Calculations on the reaction B(CH3)3(g) → B(CH3)2* + CH3* (dissociative adsorption) at two bonded surface atoms (bare C and bare C) on otherwise H-terminated diamond (110) surface (1.07 nm² cell) with ωB97M-V//r2SCAN+rVV10 (remark: not checked against measurements) yield an adsorption energy before reaction (negative if bound) of -0.53 eV and a product energy referenced to the separated reactants of -1.18 eV.

Calculations on the reaction N-H* + Si2Cl6 → N-Si(SiCl3)Cl2* + HCl (first ligand exchange; SiCl3 = trichlorosilyl) on (10-10) surface of AlN with one NH2 group on each outermost aluminum atom and one hydrogen atom on each outermost nitrogen atom (0.93 nm² cell) with HSE06-D3(BJ)//r2SCAN+rVV10 (remark: not checked against measurements) yield a reactant adsorption energy (negative if bound) of -1.69 eV, an energy of the separated products relative to the separated reactants of -0.59 eV, a reaction energy ΔE at the best site sampled, with reactants and products at infinite separation of -0.86 eV, a ΔE_rxn from separated reactants to products still adsorbed on the surface of -2.20 eV and an energy change on desorption of the product molecule (adsorbed → gas) of 1.61 eV.

With RPBE//r2SCAN+rVV10, we obtain for the reaction O-AlMeCl* + H2O → O-AlCl(OH)* + CH4 (co-reactant's ligand exchange; following O-H* + AlMe2Cl → O-AlMeCl* + CH4; the grafted Al is bonded to one O and one OH of the surface) on monoclinic HfO2(-111) ALD starting surface with 2.3 terminal hydroxyls and 2.3 bridging hydroxyls (OH) per nm² (1.31 nm² cell) (remark: not checked against measurements) an adsorption energy before reaction (negative if bound) of -0.72 eV, an overall reaction energy, from separated reactants to separated products of -1.33 eV, an overall reaction energy at the best site found, separated reactants to separated products of -1.72 eV, a reaction energy to the adsorbed product state, referenced to the separated reactants, before desorption of -1.13 eV and an energy needed to release the adsorbed product into the gas phase of -0.20 eV.

With r2SCAN+rVV10, we obtain for the ligand transfer F* + B(CH3)3 → CH3* + BF(CH3)2, which hands CH3 to a top Al atom (originally bonded to 5 F) on α-AlF3 (11-20) (1.39 nm² cell) (remark: not checked against measurements) an adsorption energy before reaction (negative if bound) of -0.75 eV, a net reaction energy including product desorption, relative to the separated reactants of 0.23 eV, a reaction energy to the adsorbed products, referenced to the separated reactants, excluding desorption of -0.52 eV and an energy of the desorbed gaseous product relative to its adsorbed state of 0.75 eV.

Calculations on the ligand transfer F* + In(CH3)3 → CH3* + InF(CH3)2, which hands CH3 to a top Al atom (originally bonded to 3 O and 3 F) on fluorine-passivated α-Al2O3(0001) with 15.3 fluorine atoms per nm² (1.37 nm² cell) with r2SCAN+rVV10 (remark: not checked against measurements) yield an adsorption energy before reaction (negative if bound) of -0.45 eV, a net reaction energy including product desorption, relative to the separated reactants of 1.64 eV, a reaction energy to the adsorbed products, referenced to the separated reactants, excluding desorption of 0.29 eV and an energy of the desorbed gaseous product relative to its adsorbed state of 1.35 eV.

With HSE06-D3(BJ)//r2SCAN+rVV10, we obtain for the reaction Cl(g) + H* → HCl(g) (abstraction by a radical) at a surface C atom on H-terminated diamond(001)-(2×1) (1.01 nm² cell) (remark: not checked against measurements) an adsorption energy before reaction (negative if bound) of -0.58 eV and an overall reaction energy, from separated reactants to separated products of 0.08 eV.

Calculations on the ligand transfer F* + SOCl2 → Cl* + SOFCl, which hands Cl to a top Si atom (originally bonded to 3 O and 1 F) on amorphous SiO2 with 4.1 F/nm² (1.45 nm² cell) with RPBE//r2SCAN+rVV10 (remark: not checked against measurements; one patch of a glass that a learned potential made; the surface is metastable, as it has a lower form) yield an adsorption energy before reaction (negative if bound) of 0.33 eV, a net reaction energy including product desorption, relative to the separated reactants of 0.53 eV, a reaction energy to the adsorbed products, referenced to the separated reactants, excluding desorption of 1.34 eV and an energy of the desorbed gaseous product relative to its adsorbed state of -0.80 eV.

Calculations on the reaction SiH2Cl2(g) + H* → SiH2Cl* + HCl(g) (exchange with a surface group; the two bonds swap partners) at a surface Si atom on H-covered 3C-SiC(001) 2×1 surface (1.52 nm² cell) with ωB97M-V//r2SCAN+rVV10 (remark: not checked against measurements) yield an adsorption energy before reaction (negative if bound) of -0.39 eV, an overall reaction energy, from separated reactants to separated products of 0.82 eV, a reaction energy to the adsorbed product state, referenced to the separated reactants, before desorption of 0.76 eV and an energy needed to release the adsorbed product into the gas phase of 0.06 eV.

With r2SCAN+rVV10, we obtain for the reaction C3H8(g) → CH(CH3)2* + H* (dissociative adsorption; CH(CH3)2 goes to the Ga atom and H to the N atom) at two bonded surface atoms (bare Ga and bare N) on clean GaN(11-20) slab (1.14 nm² cell) (remark: not checked against measurements) a reactant adsorption energy (negative if bound) of -0.52 eV and a final-state energy referenced to the separated reactants of -0.89 eV.

With r2SCAN+rVV10, we obtain for the reaction OH* + NH3 → NH2* + H2O (surface group's replacement) on anatase TiO2(001) surface hydroxylated with 4.7 singly coordinated (terminal) OH per nm² (1.28 nm² cell) (remark: not checked against measurements) an adsorption energy before reaction (negative if bound) of -0.86 eV, an overall reaction energy, from separated reactants to separated products of 0.80 eV, a reaction energy to the adsorbed product state, referenced to the separated reactants, before desorption of 0.15 eV and an energy needed to release the adsorbed product into the gas phase of 0.64 eV.

With RPBE//r2SCAN+rVV10, we obtain for the reaction PH3(g) → PH2* + H* (dissociative adsorption; PH2 goes to the In rest atom and H to the In adatom) at an adatom and the nearest rest atom (bare In and bare In) on clean In-adatom InN(0001)-(2×2) surface (1.30 nm² cell) (remark: not checked against measurements; its electronic state is in doubt; the surface has already gained unpaired spins) an adsorption energy before reaction (negative if bound) of -0.28 eV.

Calculations on the etch step (*Ge)(*GeH)2GeH + CF2(g) → (*Ge)(*GeH)GeH-CF2-*GeH (CF2 inserting into the Ge-Ge chain bond) on Ge(110), with one H on each top Ge atom (1.36 nm² cell) with HSE06-D3(BJ)//r2SCAN+rVV10 with a ωB97M-V cluster correction (remark: not checked against measurements) yield a reactant adsorption energy (negative if bound) of -0.14 eV and a relative energy of the product (separated reactants = 0) of -1.11 eV.